PbSnSSe in R3m, rhombohedral, (11-20) surface plane, film 4.2 angstroms in thickness by HSE06 hybrid DFT (remark: doubtful: the cells may differ in a second way, such as a distortion that only some of them made, so their differences needn't come from the stated change) -> ionization potential 4.99 eV
Rb-Mg-Bi compound RbMgBi in P4/nmm, tetragonal, (100) surface plane, film 4.9 angstroms in thickness by DFT-LDA -> ionization potential 3.16 eV
RuSe2 in Pa-3, (001) surface, 6.0 Å film by DFT (PBEsol) -> ionization potential 4.88 eV
calcium copper arsenide (CaCuAs) in I4$_1$md, tetragonal, (110) surface plane, film 4.3 angstroms in thickness by HSEsol+SOC (remark: doubtful: this k-mesh is coarse for a metal) -> ionization potential 4.29 eV
strontium platinum oxide (SrPtO$_3$) in R-3, rhombohedral, (10-11) surface plane, film 9.2 angstroms in thickness by MS1 -> ionization potential 4.93 eV
CdBiS$_2$Cl in C2/m, monoclinic, (010) surface plane, film 7.9 angstroms in thickness by DFT (PBEsol) -> ionization potential 6.16 eV
scandium aluminum nitride (ScAl$_5$N$_6$) in P31m, trigonal, (10-10) surface plane, film 14.3 angstroms in thickness by optB86b-vdW -> ionization potential 6.05 eV
SnGeO3 in R-3, sheet, 1 layer by HSE06 hybrid DFT -> ionization potential 6.21 eV
Na3GaI4 in I4/mmm, (100) surface, 9.6 Å film by DFT (PBEsol) -> ionization potential 4.75 eV
tin zinc oxide (Sn$_2$ZnO$_3$) in Pmmn, orthorhombic, two-dimensional crystal, 1L by DFT-LDA -> ionization potential 5.60 eV
Cu2Ge3O8 in C2/m, (100) surface, 9.6 Å film by DFT (PBEsol) (remark: not the ground state) -> ionization potential 6.26 eV
TlGeSbBr$_6$ in P312, trigonal, (11-20) surface plane, film 14.3 angstroms in thickness by r2SCAN meta-GGA -> ionization potential 6.30 eV
cesium indium bromide (CsInBr$_3$) in Fm-3m, cubic, (110) surface plane, film 8.0 angstroms in thickness by r2SCAN meta-GGA -> ionization potential 6.01 eV
GaAl$_3$PSb$_3$ in R3m, rhombohedral, (11-20) surface plane, film 6.4 angstroms in thickness by HSE06 hybrid DFT -> ionization potential 5.43 eV
cobalt chloride (CoCl$_3$), two-dimensional crystal by r²SCAN+rVV10 -> ionization potential 7.19 eV
In2HfSe3 in P21/m, sheet, 2 layers by N12 -> ionization potential 3.67 eV
CdHg4Se2Te3 in R3m, (11-20) surface, 4.5 Å film by DFT (PBEsol) -> ionization potential 5.20 eV
scotlandite (PbSO$_3$), (010) surface plane, film 10.6 angstroms in thickness by r2SCAN meta-GGA -> ionization potential 6.35 eV
Al$_5$P$_3$As$_2$ in Cm, monoclinic, (010) surface plane, film 7.8 angstroms in thickness by r2SCAN meta-GGA -> ionization potential 5.85 eV
La2AsSb in P63/mmc, (11-20) surface, 11.0 Å film by HISS (remark: doubtful: this k-mesh is coarse for a metal) -> ionization potential 3.67 eV
Sc$_2$S$_2$BrI in Pmm2, orthorhombic, two-dimensional crystal, 2 ML by DFT-LDA (remark: doubtful) -> ionization potential 6.19 eV
Sr$_2$AlGeAs in P2$_1$/m, monoclinic, (100) surface plane, film 14.6 angstroms in thickness by LAK -> ionization potential 3.23 eV
Mo2S2SeTe, sheet by rev-vdW-DF2 (remark: doubtful) -> ionization potential 5.32 eV
In2Al3Sb5 in I-4m2, (100) surface, 8.9 Å film by AM05 -> ionization potential 4.55 eV